DFT results

[GGA-PBEsol] hexagonal Cs2Ni3S4 (space group P6_3/mmc), arsenic substitutional on sulfur (site 1 of 2), on 1 of 16 sublattice sites (remark: doubtful): net spin moment of the cell = 0.133 μB, largest spin moment on one atom = 0.031 μB
[GGA-PBEsol] B20 cobalt monosilicide (space group P2_13), manganese substitutional on silicon, on 1 of 16 sublattice sites (remark: doubtful: the moment doesn't fit the electron count, so bands are partly filled on this k-mesh): net spin moment of the cell = 3.22 μB, largest spin moment on one atom = 2.917 μB
[GGA-PBEsol] rhombohedral Lu2ScAlO6 (space group R3), lead substitutional on scandium, on 1 of 4 sublattice sites: net spin moment of the cell = 0.926 μB, largest spin moment on one atom = 0.157 μB
[r²SCAN] monoclinic rubidium copper trichloride (space group C2/c), neutral hydrogen at an interstitial site, calculated in a cell of 40 atoms: net spin moment of the cell = 7 μB, largest spin moment on one atom = 0.577 μB
[r2SCAN+rVV10] triclinic silver dimolybdate, manganese substitutional on silver (5-fold site), on 1 of 8 sublattice sites (remark: doubtful: the moment doesn't fit the electron count, so bands are partly filled on this k-mesh): net spin moment of the cell = 4.667 μB, largest spin moment on one atom = 4.181 μB
[optPBE-vdW] monoclinic magnesium tungstate, manganese substitutional on magnesium, on 1 of 4 sublattice sites: net spin moment of the cell = 5.001 μB
[GGA-PBEsol] cubic calcium fluoride (space group Fm-3m), rhodium substitutional on calcium, on 1 of 8 sublattice sites: net spin moment of the cell = 3 μB, largest spin moment on one atom = 2.446 μB
[N12] tetragonal SrPdF4 (space group I4/mcm), potassium substitutional on strontium, on 1 of 4 sublattice sites: net spin moment of the cell = 1 μB, largest spin moment on one atom = 0.210 μB
[r²SCAN] SrCaNI (space group P63mc), neutral N vacancy, 32-atom cell: net spin moment of the cell = 1 μB, largest spin moment on one atom = 0.069 μB
[DSH] trigonal Hf2SnS2Se4 (space group P3m1), arsenic substitutional on selenium (site 2 of 4), on 1 of 16 sublattice sites (remark: doubtful): net spin moment of the cell = 0.000 μB, largest spin moment on one atom = 0.000 μB
[r²SCAN] Ba4SrO5 (space group I4/m), As substituting for O (next to 4 Ba and 2 Sr), 1 in 20: net spin moment of the cell = 0.997 μB, largest spin moment on one atom = 0.333 μB
[HSE] InAl3PSb3 (space group Pmm2), neutral Sb vacancy (site 3 of 3), 32-atom cell (remark: doubtful): net spin moment of the cell = 0.500 μB, largest spin moment on one atom = 0.044 μB
[DD-r2SCANH] B1 cadmium sulphide, antimony substitutional on cadmium, 25% Sb doping (remark: doubtful): net spin moment of the cell = 0.333 μB, largest spin moment on one atom = 0.217 μB
[r2SCAN+rVV10] orthorhombic ScBiFe2O6 (space group Amm2), neutral oxygen monovacancy (next to 2 Fe and 1 Sc), calculated in a cell of 30 atoms (remark: not the ground state): net spin moment of the cell = 28 μB, largest spin moment on one atom = 3.821 μB
[AM05] Ba3Cr2S6 (space group R-3c), La substituting for Ba, 1 in 12 (remark: not the ground state): net spin moment of the cell = 25 μB, largest spin moment on one atom = 3.629 μB
[GGA-PBEsol] zircon-type lutetium orthovanadate (space group I4_1/amd), gadolinium substitutional on vanadium, on 1 of 6 sublattice sites: net spin moment of the cell = 5 μB, largest spin moment on one atom = 6.363 μB
[r2SCAN+rVV10] triclinic RuSi4P4 (space group P1), lead substitutional on phosphorus (site 2 of 4), on 1 of 16 sublattice sites: net spin moment of the cell = 1 μB, largest spin moment on one atom = 0.183 μB
[TASK] K2SrNiN6O12 (space group Fm-3), neutral K vacancy, 44-atom cell: net spin moment of the cell = 3 μB, largest spin moment on one atom = 1.174 μB
[GGA-PBEsol] trigonal MgCd2Te3 (space group P3m1), bismuth substitutional on tellurium (site 3 of 6), on 1 of 18 sublattice sites (remark: doubtful: the moment doesn't fit the electron count, so bands are partly filled on this k-mesh): net spin moment of the cell = 0.555 μB, largest spin moment on one atom = 0.111 μB
[HSE] rhombohedral Ga7P6Sb (space group R3m), neutral phosphorus monovacancy (site 4 of 6), calculated in a cell of 42 atoms (remark: doubtful): net spin moment of the cell = 1 μB, largest spin moment on one atom = 0.159 μB
[HISS] trigonal W3VS5Se3 (space group P3m1), neutral selenium monovacancy (site 3 of 3), calculated in a cell of 36 atoms: net spin moment of the cell = 3.046 μB, largest spin moment on one atom = 1.199 μB
[GGA-PBEsol] orthorhombic MnZnF4 (space group Pnc2), neutral zinc on the manganese site, calculated in a cell of 24 atoms (remark: not the ground state): net spin moment of the cell = 15 μB, largest spin moment on one atom = 4.322 μB
[vdW-DF-cx] monoclinic Al8PAs3Sb4 (space group Pm), neutral antimony monovacancy (site 4 of 4), calculated in a cell of 32 atoms (remark: doubtful): net spin moment of the cell = 0.333 μB, largest spin moment on one atom = 0.024 μB
[LDA] rhombohedral InAlAsSb (space group R3m), neutral arsenic monovacancy (next to 3 Al and 1 In), calculated in a cell of 32 atoms (remark: doubtful): net spin moment of the cell = 0.000 μB, largest spin moment on one atom = 0.000 μB
[GGA-PBEsol] tetragonal Rb2CdCl2Br2 (space group I4/mmm), neutral rubidium monovacancy, calculated in a cell of 35 atoms: net spin moment of the cell = 0.998 μB, largest spin moment on one atom = 0.117 μB
[r²SCAN] rhombohedral La2YScO6 (space group R3), barium substitutional on lanthanum (site 2 of 2), on 1 of 6 sublattice sites: net spin moment of the cell = 1 μB, largest spin moment on one atom = 0.168 μB
[HISS] Cd2HgTe3 (space group C2), V substituting for Cd, 5.56% V: net spin moment of the cell = 3 μB, largest spin moment on one atom = 2.818 μB
[HSE03] trigonal Ag2IrF6 (space group P-31m), lead substitutional on silver, 16.7% Pb doping: net spin moment of the cell = 2 μB, largest spin moment on one atom = 0.415 μB
[r2SCAN+rVV10] rhombohedral Cs2K2ZnSb2 (space group R-3m), germanium substitutional on antimony, on 1 of 8 sublattice sites: net spin moment of the cell = 1 μB, largest spin moment on one atom = 0.219 μB
[GGA-PBEsol] LiBr (space group F-43m), Te substituting for Br, 1 in 27: net spin moment of the cell = 1 μB, largest spin moment on one atom = 0.466 μB
[TM] orthorhombic Al2BAs3 (space group Imm2), selenium substitutional on arsenic (next to 2 Al and 2 B), on 1 of 27 sublattice sites: net spin moment of the cell = 0.940 μB, largest spin moment on one atom = 0.228 μB
[PBEsol+SOC] Zr2N2O (space group Immm), V substituting for Zr, under +3% of biaxial strain in the (100) plane (on the ordered crystal's own axes), 25% V: net spin moment of the cell = 1 μB, largest spin moment on one atom = 0.899 μB, largest orbital moment on one atom, in size = 0.022 μB